Computed values

Crystal & Space group & Theory & Resistivity rise at 300 K [% per K] & Resistivity at 77 K [μΩ cm] & Resistivity of 8nm wire along best of three axes at 300 K [μΩ cm] & Current weighted mean free path at 300 K [nm] & Drude lifetime at 300 K [fs] & Electronic thermal conductivity by Wiedemann Franz at 300 K [W/(m K)] \\
\hline
Sr3Pd7B2 & R-3m & r2SCAN meta-GGA & 0.39 & 3.4 & 32 & 16 & 29 & 33 \\
Be13Sr & Fm-3c, #226 & r2SCAN meta-GGA & 0.57 & 0.44 & 58 & 22 & 34 & 43 \\
Zr2B & R-3m, #166 & r2SCAN meta-GGA & 0.37 & 6.8 & 46 & 4.3 & 8.4 & 17 \\
Sc4Sb3Se & Cmmm, #65 & PBEsol + SOC & 0.37 & 3.1 & 37 & 11 & 17 & 33 \\
Bi3CuZr5 & P6_3/mcm, #193 & r2SCAN meta-GGA & 0.35 & 9.1 & 38 & 5.3 & 12 & 15 \\
Zr2Sb & I4/mmm & PBEsol + SOC & 0.36 & 8.1 & 57 & 3.8 & 7.8 & 15 \\
Sr2Pt2Cu & Immm & r2SCAN meta-GGA & 0.34 & 2.7 & 21 & 17 & 22 & 57 \\
body-centered cubic K & - & r2SCAN meta-GGA & 0.34 & 0.79 & 31 & 67 & 79 & 210 \\
BiPd & P6_3/mmc, #194 & r2SCAN meta-GGA & 0.34 & 2.5 & 23 & 9.9 & 8.8 & 66 \\
HgPd5As & P4/mmm, #123 & PBEsol + SOC & 0.35 & 1.7 & 24 & 16 & 22 & 81 \\
SnZr2C MAX phase & P6_3/mmc, #194 & PBEsol + SOC & 0.39 & 2.5 & 28 & 9.2 & 13 & 41 \\
Al6AuCuY2 & P4mm, #99 & r2SCAN meta-GGA & 0.37 & 2.4 & 38 & 14 & 17 & 47 \\
SrCaNi2In4 & Amm2 & r2SCAN meta-GGA & 0.35 & 3.8 & 28 & 9.5 & 14 & 38 \\
Al2IrBa & Cmcm, #63 & r2SCAN meta-GGA & 0.37 & 5.0 & 33 & 8.1 & 12 & 25 \\
SnRhTh & P-62m, #189 & r2SCAN meta-GGA & 0.34 & 9.7 & 45 & 12 & 23 & 16 \\
half-Heusler MgNiBi & F-43m & PBEsol + SOC & 0.36 & 2.1 & 23 & 11 & 16 & 60 \\
Zr4Al11Ge & Pmmm & r2SCAN meta-GGA & 0.39 & 2.0 & 31 & 11 & 15 & 40 \\
Ti3AgS6 & P-31c, #163 & r2SCAN meta-GGA & 0.38 & 14 & 99 & 3.3 & 9.7 & 7.3 \\
BaSrAl2Ge2 & P-3m1 & r2SCAN meta-GGA & 0.34 & 26 & 110 & 1.9 & 3.3 & 6.2 \\
Zr6O & P-31m, #162 & r2SCAN meta-GGA & 0.36 & 8.8 & 41 & 4.3 & 11 & 14 \\
B2 AuMg & - & PBEsol + SOC & 0.34 & 1.6 & 16 & 14 & 9.5 & 100 \\
In4Sb3Se & I-42m, #121 & PBEsol + SOC & 0.34 & 12 & 84 & 7.4 & 11 & 14 \\
Au6La2Si3 & P-62m, #189 & PBEsol + SOC & 0.36 & 12 & 50 & 3.8 & 8.4 & 12 \\
Hf6GaBi2 & P-62m & r2SCAN meta-GGA & 0.35 & 11 & 43 & 9.4 & 25 & 13 \\